Computed values

Crystal & Space group & Functional & Electron effective mass m* [m0] \\
\hline
BaLaZnNbO$_{6}$ & P1 & r²SCAN & 2.80 \\